Crystal & Space group & Method & Result \\
\hline
Ni2IrCu2Zn2 & C2/m & r²SCAN & main component V_zz of the EFG tensor at Ni 2.66 ×10²¹ V/m²; asymmetry parameter η of the Ni EFG tensor 0.34; Ni quadrupolar coupling magnitude 10.4 MHz; frequency of the uppermost Ni NQR line 5.30 MHz; main component V_zz of the EFG tensor at Cu -2.39 ×10²¹ V/m²; asymmetry parameter η of the Cu EFG tensor 0.25 \\
ordered Ba0.25Sr0.75O & Pm-3m & r²SCAN & main component V_zz of the EFG tensor at Ba 0.00 ×10²¹ V/m²; main component V_zz of the EFG tensor at Sr 0.077 ×10²¹ V/m²; asymmetry parameter η of the Sr EFG tensor 0.00; Sr quadrupolar coupling magnitude 0.571 MHz; frequency of the uppermost Sr NQR line 0.095 MHz \\
SrPb5Se6 & C2/m & r2SCAN+rVV10 & main component V_zz of the EFG tensor at Sr -0.073 ×10²¹ V/m²; asymmetry parameter η of the Sr EFG tensor 0.56; Sr quadrupolar coupling magnitude 0.536 MHz; frequency of the uppermost Sr NQR line 0.087 MHz \\
Sr2AlSbSe5 & Cmc21 & r2SCAN+rVV10 & main component V_zz of the EFG tensor at Al -1.07 ×10²¹ V/m²; asymmetry parameter η of the Al EFG tensor 0.45; Al quadrupolar coupling magnitude 3.81 MHz; frequency of the uppermost Al NQR line 1.10 MHz; main component V_zz of the EFG tensor at Sb -11.3 ×10²¹ V/m²; asymmetry parameter η of the Sb EFG tensor 0.07 \\
NiPd4Zn & P4/mmm & r²SCAN & main component V_zz of the EFG tensor at Ni 1.93 ×10²¹ V/m²; asymmetry parameter η of the Ni EFG tensor 0.00; Ni quadrupolar coupling magnitude 7.57 MHz; frequency of the uppermost Ni NQR line 3.79 MHz; main component V_zz of the EFG tensor at Zn -1.45 ×10²¹ V/m²; asymmetry parameter η of the Zn EFG tensor 0.00 \\
La2Y3Mg & P-1 & r²SCAN & main component V_zz of the EFG tensor at Mg 0.37 ×10²¹ V/m²; asymmetry parameter η of the Mg EFG tensor 0.42; Mg quadrupolar coupling magnitude 1.77 MHz; frequency of the uppermost Mg NQR line 0.515 MHz \\
Nb3CuAl3Si2 & P-62m & r²SCAN & main component V_zz of the EFG tensor at Nb 0.85 ×10²¹ V/m²; asymmetry parameter η of the Nb EFG tensor 0.21; Nb quadrupolar coupling magnitude 6.60 MHz; frequency of the uppermost Nb NQR line 1.10 MHz; main component V_zz of the EFG tensor at Cu 4.12 ×10²¹ V/m²; asymmetry parameter η of the Cu EFG tensor 0.00 \\
C4H14Br2N2NiO6 & P21/c & r2SCAN+U+rVV10 & main component V_zz of the EFG tensor at N 1.90 ×10²¹ V/m²; asymmetry parameter η of the N EFG tensor 0.18; N quadrupolar coupling magnitude 0.941 MHz; frequency of the uppermost N NQR line 0.748 MHz; main component V_zz of the EFG tensor at Ni 1.95 ×10²¹ V/m²; asymmetry parameter η of the Ni EFG tensor 0.60 \\